First-principles data

| Crystal | Space group | System | Theory | Remark | Result |
|---|---|---|---|---|---|
| amorphous Al2O3 with 7.2 OH per nm² | - | reaction nPrCOOH → C4H7O2* + H* (by O-H scission; nPrCOOH = butanoic acid), 1.11 nm² cell, gas at 10 Pa | transition-state theory on ωB97M-V//r²SCAN+rVV10 | r2SCAN+rVV10 missed its lab check on sticking probabilities; one patch of a glass that a learned potential made; the product can fall back, so it assumes a further step that takes 1 s; the slab has a lower form; with estimated vibrations | log₁₀ of the net reaction rate per surface site (s⁻¹) at 150 °C, side reactions ignored 0.3; log₁₀ of the net reaction rate per surface site (s⁻¹) at 250 °C, side reactions ignored -0.5; log₁₀ of the net reaction rate per surface site (s⁻¹) at 350 °C, side reactions ignored -2.7; log₁₀ of the net reaction rate per surface site (s⁻¹) at 450 °C, side reactions ignored -4.4 |
| an isolated pair of neutral O and Ru atoms | - | lowest electronic state found, classical scattering by the repulsive part of the potential, by centre-of-mass energy | scalar-relativistic LDA | not checked against measurements | transport cross section at 100 eV 2.41 Å²; transport cross section at 300 eV 1.53 Å²; transport cross section at 1000 eV 0.805 Å²; transport cross section at 3000 eV 0.367 Å² |
| bare (110) face of molybdenum | - | reaction [C4H9O3P]H* + MoCl5 → [C4H9O3P]MoCl4* + HCl at a full inhibitor layer of butylphosphonic acid (bound by BuPO3H2 → PC4H10O3* + ½ H2; 5.9 per nm²), 1.54 nm² of surface per supercell | rev-vdW-DF2//r²SCAN+rVV10 | not checked against measurements; from a constrained structure, not a true saddle | apparent barrier (transition state vs. separated reactants) 3.82 eV |
| gas-phase electron-impact dissociative ionization CO₂ + e⁻ → O⁺ + CO + 2e⁻ | - | - | ωB97M-V//ωB97X-D3(BJ) | not checked against measurements; unsure, as CCSD(T) disagrees | thermochemical threshold at 0 K 19.23 eV |
| Sc(acac)3 adsorbed on Sc/Si-terminated ScSi(010) (axes c < a < b) | - | acac: acetylacetonate | detailed balance with unit sticking on optB88-vdW//rev-vdW-DF2 | the same calculation in rev-vdW-DF2 missed its lab check on binding energies; the program warned about an electronic state | log10 of the thermal desorption rate constant k_des in s⁻¹ at 200 °C -40.5; log10 of the thermal desorption rate constant k_des in s⁻¹ at 300 °C -29.5; log10 of the thermal desorption rate constant k_des in s⁻¹ at 400 °C -21.8 |
| Ru (ruthenium) | P6₃/mmc | Ir solute–vacancy exchange jump into a neighboring Ru site, jump vector (1, 1, 0) in fractional coordinates, jump length 2.7 Å | LAK + a wind-force scattering model | the same calculation in r2SCAN missed its lab check; its sign is often wrong in transition metals | K (= Z*_w·ρ, j ∥ jump direction, negative along the electron flow) 47 micro-ohm cm |
| O₃(ads) on bare β-phase Ga₂O₃(010) | - | non-dissociative adsorption, θ = 0.73 nm⁻² | r²SCAN+rVV10 | the program warned about an electronic state; the gap nearly closes, so it's sensitive to the cell and method; the surface is metastable, as it has a lower form | nonlocal dispersion contribution to the adsorption energy -0.19 eV; zero-point vibrational energy difference upon adsorption 0.04 eV; ω_max of the adsorbate (harmonic) 1073 cm^-1 |
| amorphous InGaZnO₄ with a low mass density of 4.75 g cm⁻³ | - | Zn atom (bonded to 4 O at 1.90 to 2.07 Å), quenched sample no. 5, free of defects | LAK on r²SCAN geometries | such values missed their lab check; a learned potential made the glass | ⁶⁷Zn quadrupole coupling C_Q (eQV_zz/h) -22.3 MHz |
| reaction GeF₂(NH₂)₂(g) + e⁻ → GeF(NH₂)₂(g) + F⁻(g) | - | - | PBE0-D3(BJ)//ωB97X-D3(BJ) | not checked against measurements | thermochemical threshold at 0 K 2.17 eV |
| wurtzite-type ZnO containing Y at 8.33% of cation sites and charge-balancing cation vacancies at 4.17% of cation sites | - | cell and ions relaxed to zero stress, one Zn₄₂Y₄O₄₈ SQS cell, single ferroelectric domain | GGA-PBEsol | the same calculation in r2SCAN+rVV10 missed its lab check; uncertain, as one strain is very soft | 31 component of the piezoelectric strain tensor d -7.7 pm/V; 15 component of the piezoelectric strain tensor d -18.1 pm/V |
| freestanding (111)-oriented HfO₂ thin film 2 cation layers thick, cut from the ferroelectric orthorhombic Pca2_1 phase | - | polar direction c, O → 2 F exchanges at a density of 4 per 45 Å² per surface, face signs follow the as-cut polarization | PBEsol on r²SCAN+rVV10 geometries | not checked against measurements; the film left that phase as it relaxed, and what it became depends on the search; the phase may yet survive in DFT | area-normalized excess energy ΔE/2A (average of both faces, relative to the crystal and free HF and H₂O at 0 K) -0.862 J m-2; energy with respect to the bulk monoclinic (P21/c) phase and isolated HF and H₂O molecules at 0 K -544.3 meV per cation; formation energy of the F-substituted slab from the clean slab and HF with loss of H₂O, per O replaced by 2 F (negative if favourable) -1.504 eV; vacuum level (VL) offset of the +P face with respect to the −P face -0.25 eV |
| oxygen substituting for nitrogen at the 180-degree domain wall on (213̄0) in wurtzite AlN | - | IDB* inversion domain boundary, kinks every 2½ unit cells, wall step by motion of these kinks, defect charge +1, 1 defect per 82 Å² of wall | HSE06 on r²SCAN+rVV10 geometries | not checked against measurements | domain-wall motion barrier without the defect, for the same wall area 1.011 eV |
| reaction BHCl(g) + e⁻ → BCl(g) + H⁻(g) | - | - | r²SCAN-D4//ωB97X-D3(BJ) | not checked against measurements | thermochemical threshold at 0 K 2.33 eV |
| interstitial H in amorphous In-Ga oxide (In:Ga = 3:1) | - | Fermi level at the conduction band minimum, against ½H2 | r²SCAN | a learned potential made the glass; not checked against measurements; some of its traps are shallow in r2SCAN, and may ionise in a larger cell | formation energy standard deviation among defect sites, charge -1 0.47 eV; formation energy standard deviation across sites (charge -1, -1 state restricted to the hydride) 0.32 eV |
| the gas-phase reaction AlMe3(NH3) → AlMe3 + NH3 | - | - | a collision-limit estimate on r²SCAN-D4//PBE0-D3(BJ) | not checked against measurements | upper-limit estimate of log10(k_∞ / s⁻¹) at T = 200 °C 6.6; upper-limit estimate of log10(k_∞ / s⁻¹) at T = 300 °C 8.4; upper-limit estimate of log10(k_∞ / s⁻¹) at T = 400 °C 9.6 |
| vitreous AlN | - | reaction Al-N + HBr → Al-Br + H-N of one molecule with one Al-N bond, one 1.86 Å bond, chosen for its low-lying saddle point, between the attacked Al (bonded to 4 N) and the leaving N (bonded to 4 Al, at 86°, 107° and 162° to the bond) | r²SCAN+rVV10 | a learned potential made the glass; other bonds change too; the molecule falls apart with no barrier; the attacked bond doesn't fully break | ΔE_ZPE for the reaction (starting from the free gas and the empty glass) 0.16 eV |
| wurtzite Al0.83Sc0.17N with La on 16.7% of the cation sites | - | stress-free, one quasi-random Al32Sc8La8N48 cell, single domain | LDA | not checked against measurements | piezoelectric modulus e33 2.35 C/m²; piezoelectric modulus e31 -0.61 C/m²; piezoelectric modulus e15 -0.62 C/m²; clamped-film piezoelectric coefficient e31,f -1.89 C/m² |
| C₂H₆* → C₂H₅* + H* step on the Al-terminated γ-TiAl(110) slab | - | - | harmonic transition-state theory on RPBE//rev-vdW-DF2 | - | log₁₀ of the forward rate constant k_f (s⁻¹) at 200 °C -5.9; log₁₀ of the forward rate constant k_f (s⁻¹) at 300 °C -2.9; log₁₀ of the forward rate constant k_f (s⁻¹) at 400 °C -0.8; log10 of the reactive sticking probability at 300 °C -17.5 |
| polar orthorhombic (Pca21) Hf0.5Zr0.5O2 with Ga on 6.25% of the cation sites and compensating vacancies on 1.56% of the O sites | - | stress-free, one quasi-random Hf15Zr15Ga2O63 cell, uniform polarization reversal with the polar and spacer layers swapping roles | GGA-PBEsol | not checked against measurements | polarization switching barrier 42.4 meV per formula unit; energy of the polarization-reversed state with respect to the starting state, for a fixed dopant arrangement 21.1 meV per formula unit; spontaneous polarization P_s (half the switched charge along c) 46.0 μC cm⁻² |
| I⁻ formation from gas-phase SiCl₃I⁻ by neutral loss of SiCl₃ | - | - | ωB97M-V//ωB97X-D3(BJ) | not checked against measurements | dissociation energy D_0 1.33 eV |
| lone Cu adatom on the Mg-alloyed W(110) surface, with Mg in 25% of top-layer sites | - | - | transition-state theory on r²SCAN+rVV10 | not checked against measurements; the added element's arrangement is assumed | surface-diffusion hop rate per path, lowest-barrier direction, 25 °C 0.030 s⁻¹; surface-diffusion hop rate per path, lowest-barrier direction, 100 °C 21 s⁻¹; surface-diffusion hop rate per path, lowest-barrier direction, 250 °C 35000 s⁻¹; surface-diffusion hop rate per path, lowest-barrier direction, 400 °C 2.2e+06 s⁻¹ |
| vitreous ZrO₂ | - | one Kr atom, lowest-energy site in one cell, centered 2.08 Å from the nearest atom of the pristine glass, shortest contact Kr–O 2.70 Å | PBE0-D3(BJ) on r²SCAN+rVV10 geometries | not checked against measurements; a learned potential made the glass | solution energy (relative to the free gas, negative if bound) 1.76 eV |
| fragmentation of adsorbed Ru(PF₃)₄ into Ru(PF₃)₃ and PF₃ adspecies on Al-terminated RuAl(100) | - | - | harmonic transition-state theory on RPBE//rev-vdW-DF2 | an adsorbate has partly split | log10 of the reverse rate coefficient in s⁻¹ per surface site at 300 °C, for unit coverages of the reacting species -15.7 |
| O vacancy with 2 added H atoms near the amorphous Al₂O₃/amorphous InGaZnO₄ interface | - | at a depth of 1.6 Å in amorphous InGaZnO₄ from interface 2 | HSE | one site in one model; includes a wider rearrangement of the stack; a lower structure may be missing; not checked against measurements | binding energy, positive = bound, referenced to 2 separate H interstitial atoms 4.7 Å into the amorphous InGaZnO₄, at E_F = E_C(a-InGaZnO₄) -1.37 eV |